Calculated properties

At the r2SCAN level, an In atom (neighbours O at 2.01, 2.05, 2.09 and 2.10 Å; nearest metal In at 3.22 Å; 2.15 Å from the defect) at an O vacancy (charge +2; the missing O was bonded to 2 In and 1 Ga; nearest metals In at 2.1 Å, In at 2.3 Å, Ga at 2.7 Å, Ga at 3.3 Å and Ga at 3.9 Å) in amorphous InGaZnO4 of low density (4.75 g/cm³) (remark: such values missed their lab check, which had only other elements; a learned potential made the glass) shows a C_Q(¹¹⁵In) of 235 MHz and a quadrupole asymmetry parameter η of 0.71.